Within RPBE//rev-vdW-DF2, CHC on F-precovered Ru(0001) (11.8 F/nm²) (supercell area of 1.02 nm²) (remark: the same calculation in rev-vdW-DF2 missed its lab check on clean surfaces) is found to have a formation energy ΔEf with respect to gaseous CH4 and H2 of 4.80 eV and a coverage-induced change in adsorption energy from the clean surface (positive if weaker) of 2.22 eV.
the chlorine-on-oxygen substitutional defect in InGaZnO4 (amorphous) (in place of O that had bonds to Zn (1.97 Å), Ga (2.01 Å) and In (2.11 and 2.54 Å), n-type limit (EF at CBM), ½Cl2 and ½O2 reservoirs) was studied in r2SCAN meta-GGA (remark: a learned potential made the glass; not checked against measurements; one site in one model; in a larger cell the conduction band may take its electrons; includes a lasting rearrangement of the glass), where its E_form, charge state -1 equals 3.23 eV.
a self-adsorbed Mo atom on the (110) plane of body-centred cubic Mo (unreconstructed) was studied in RPBE (remark: not checked against measurements), where its E_f (relative to bulk) equals 1.04 eV.